Calculations on the reaction O-H* + Mn(EtCp)2 → O-Mn(EtCp)* + EtCpH (first ligand exchange) on hydroxylated α-Al2O3(0001), with 15.3 bridging OH per nm² (1.37 nm² cell) with r2SCAN+rVV10 (remark: crowded by its periodic images) yield a Bader charge of the reacting H atom at the transition state of 0.45 e and a Bader charge of the reacting Mn atom at the transition state of 1.41 e.

With GGA-PBEsol, we obtain for random substitution of ruthenium by carbon in ruthenium monosilicide in Pm-3m (defect-to-lattice-site ratio 6.1:100, corresponding to 12% of the ruthenium positions) (remark: the lattice partly rebuilt itself on relaxing) a typical dNN(C–C) of 3.25 Å, a typical nearest-neighbor distance from C to Ru of 2.23 Å, a typical nearest-neighbor distance from C to Si of 1.84 Å, a typical dNN(Ru–Ru) of 2.87 Å, a typical nearest-neighbor distance from Ru to Si of 2.42 Å and a typical dNN(Si–Si) of 2.75 Å.

With r2SCAN + T-matrix and Boltzmann transport, we obtain for a Se-on-O substitution (Se_O) in bixbyite indium(III) oxide in Ia-3 (q = +4, off-site relaxation to a geometry resembling Se_i + neighboring vacancy, w/o free-carrier scattering) (remark: this method missed its lab check on dopants that give free carriers; the defect's scattering is probably a little low) a lattice thermal conductivity (LTC) with 1 × 10^17 defects/cm^3 at room temperature of 13.4 W/m-K, a κph (T = 300 K, n_def = 1 × 10¹⁸ cm⁻³) of 13.2 W/m-K, a κph (T = 300 K, n_def = 1 × 10¹⁹ cm⁻³) of 11.8 W/m-K and a lattice contribution to the thermal conductivity at room temperature with 1 × 10²⁰ defects per cm³ of 7.47 W/m-K.

With LAK on r2SCAN geometries, we obtain for a Ga atom (with a share of the trapped electrons; neighbours O at 1.90 and 1.90 Å; nearest metal Zn at 2.55 Å; 2.42 Å from the defect) at an O vacancy holding one H (charge -1; as H on metal; the missing O was bonded to 2 In and 1 Ga; nearest metals In at 1.9 Å, In at 2.1 Å, Ga at 2.4 Å, Ga at 3.3 Å and Ga at 3.4 Å) in amorphous In-Ga-Zn-O (In:Ga:Zn = 3:2:1) (remark: such values missed their lab check; a learned potential made the glass; it may ionize in a larger cell; metals trap two of the electrons, and in HSE06 such forms are almost never as stable as charge +1) a NQCC C_Q for Ga-71 of 49.2 MHz and a quadrupolar asymmetry parameter ηQ of 0.51.

Calculations on MoI4-then-(CH3)2NNH2 thermal ALD of Mo2N on Mo/N-terminated β-Mo2N (001) (doses: 10 Pa for 2 s then 100 Pa for 10 s, with 5 s purges) with a mean-field microkinetic model on rev-vdW-DF2 (worse than guessing on published processes) (remark: this model missed its lab check; the model lacks some of a nitride's states, so a lack of growth may be false; growth from the precursor alone may be false; saturation is unsure, as dense layers rebuild the surface; no growth of Mo2N, with solid C favoured; that may be false, as this functional puts deposition too far uphill) yield a net GPC (Mo, 200 °C) of 0.00 atoms/nm², a net GPC (N, 200 °C) of 0.030 atoms/nm², a net GPC (Mo, 300 °C) of 0.00 atoms/nm² and a net GPC (N, 300 °C) of 0.0083 atoms/nm².

Calculations on one Ne atom in amorphous GeSe2 (at one cell's lowest site, centred 3.58 Å from the nearest atom of the undisturbed glass, closest contact Ne to Se 3.58 Å) with PBE0-D3(BJ) on r2SCAN+rVV10 geometries (remark: not checked against measurements; a learned potential made the glass) yield an incorporation energy relative to the isolated gas species (negative if bound) of -0.08 eV.

Calculations on Sr on Hf's site next to Sr on Hf's site in HfO2 in Pca21 (charge 0, spin 1, about C1 symmetry, nucleus: O with 1 O at 1.46 Å, 2 Hf at 2.09 to 2.56 Å and 2 Sr at 2.39 to 2.48 Å, part of the defect, 3.35 Å from the atom with the most spin) with r2SCAN on HSE06 geometries (remark: the electron may be partly the host's own; in a test radical the isotropic part was over 25% off the all-electron value) yield an isotropic part of the ¹⁷O hyperfine tensor of 0.22 MHz and a ¹⁷O dipolar hyperfine coupling T (A∥ = a_iso + 2T) of -0.48 MHz.

With optB88-vdW on rev-vdW-DF2 geometries, we obtain for an ordered monolayer of the amine C4H11N (R-NH2 → RNH2*, R = butyl) on clean Ti(0001) single-crystal surface (coverage 3.85 molecules nm⁻², 2 per surface cell) (remark: not checked against measurements; r2SCAN+rVV10's magnetism here may be an artefact; without spin, though the layer may be magnetic) a SAM formation energy per molecule vs the unfunctionalized surface and gas-phase precursor (negative if exothermic) of -1.53 eV.

With r2SCAN meta-GGA, we obtain for an N vacancy with added O near the interface of Si3N4 on Si(001) (2.1 Å into the amorphous Si3N4 from interface 1) (remark: one site in one model; includes a wider rearrangement of the stack; the defect moves or rebonds away from this site; not checked against measurements) a binding energy of O relative to a free O atom (positive if bound), charge state -1 before and after binding of 9.67 eV, a binding energy Eb with respect to a free O atom (EF at Si mid-gap, Eb > 0 if bound) of 9.06 eV and a dissociation energy to release a free O atom with the Fermi level at the CBM of Si (positive if bound) of 9.44 eV.

With r2SCAN with semicore states, we obtain for an O atom (bonded to 1 Ga and 2 Zn at 1.85 to 1.91 Å) in amorphous In-Ga-Zn oxide (In:Ga:Zn = 1:3:2) (defect-free, quenched sample 6) (remark: such values missed their lab check; a learned potential made the glass) a NQCC C_Q for ¹⁷O of -3.47 MHz.

Calculations on Si on La's site next to a vacancy of La in hexagonal La2O3 in P-3m1 (charge -1, spin 1/2, about C1 symmetry, nucleus: Si with 4 O at 1.63 to 1.68 Å and 1 La at 3.25 Å, part of the defect, 3.85 Å from the atom with the most spin) with r2SCAN on HSE06 geometries (remark: this charge is never the stable one) yield a net unpaired spin inside the atomic Voronoi polyhedron of 0.000 electrons.

Calculations on the aqueous cleavage of the Si-O bond of Si(OH)3-OB(OH)2 (a cluster model of borosilicate glass) by H2F3⁻ (3 further explicit waters, etchant at 1 mol/L, associative path) with ωB97M-V/C-PCM//B3LYP-D4 (remark: this method missed its lab check) yield a Gibbs free energy of association of the separated reactants into the reactant complex at 25 °C of 9.2 kJ/mol, a ΔG_TS1 relative to the sum of the isolated reactants (Si–F bond making, T = 25 °C) of 34.6 kJ/mol, a relative Gibbs energy of the intermediate adduct (25 °C, separated reactants taken as zero) of 17.4 kJ/mol, a Gibbs free energy of TS2 (Si–O bond cleavage with 2 H transfers) relative to the separated reactants at 25 °C of 40.5 kJ/mol and a Gibbs free energy change from the separated reactants to the product complex at 25 °C of -7.7 kJ/mol.